## amorphous SiO2 surface with an OH density of 4.1 nm⁻², reaction O-H* + HfCl4 → O-HfCl3* + HCl at a full inhibitor layer of butanoic acid (bound by nPrCOOH + OH* → C4H7O2* + H2O; 3.4 per nm²), less one molecule per cell,, 1.45 nm² cell, gas at 10 Pa
transition-state theory on rev-vdW-DF2//r2SCAN+rVV10 results
remark: not checked against measurements; one patch of a glass that a learned potential made; the separated products may be too high; the slab has a lower form; with estimated vibrations
Arrhenius activation energy of the gaseous product's desorption step, 250 °C: 0.47 eV
base-10 logarithm of the product desorption rate constant in s⁻¹ at 250 °C: 11.1